- ordered Mg$_{0.25}$Zn$_{0.75}$Se [P$\bar{4}$3m, #215], C incorporated on the Se sublattice, an ordered alloy, with the pure elements as reservoirs: rev-vdW-DF2 with HSE06 band edges (remark: not checked against measurements) formation energy with the Fermi level at midgap 5.16 eV, preferred defect charge q with the electron chemical potential at mid-gap -1 e
- rhombohedral BaO$_3$Ti, Pb incorporated on the Ba sublattice, with the pure elements as reservoirs: r²SCAN with HSE06 band edges (remark: not checked against measurements) formation energy with the Fermi level at midgap 4.41 eV, preferred defect charge q with the electron chemical potential at mid-gap 0.00 e